Simulation summary

O interstitial near the SiO₂/Si(001) interface (model 2), 0.1 Å into the Si from interface 1, bonded to 2 Si at charge 0 by HISS (remark: one site in one model; shallow levels aren't counted) → stable charge across the gap of Si 0.00 e
regular Si atom (as a self-trapping site) near the interface of HfO2/nitrided SiO2 on Si(001), 1.2 Å into the amorphous SiO2 from interface 2, the first interface of SiO2 with HfO2, at a site bonded to 4 O by HSE06 (remark: one site in one model; shallow levels aren't counted) → stable charge across the gap of Si 0.00 e
a Si dangling bond (backed by two Si and one O) with As in place of the Si near the interface of HfO2 on Si(001), 0.6 Å into the Si from interface 2, the lower (001) face of Si against HfO2 by r2SCAN (remark: one site in one model; shallow levels aren't counted) → stable charge across the gap of Si 0.00 e
Si dangling bond with N_2O back-bonds and its Si swapped for B, in the interface region of Si₂N₂O on a Si(001) substrate, at a depth of 3.5 Å in amorphous Si₂N₂O from interface 1 by HISS (remark: one site in one model; shallow levels aren't counted) → stable charge across the gap of Si 0.00 e
V_O near the interfaces of a Hf₀.₅Zr₀.₅O₂/SiO₂ bilayer on Si(001), first SiO₂/Hf₀.₅Zr₀.₅O₂ interface (no. 2), 0.9 Å into the amorphous SiO₂, site bonded to 1 Si + 1 Zr by HSE06 (remark: one site in one model; shallow levels aren't counted; includes a wider rearrangement of the stack) → stable charge across the gap of Si 2 e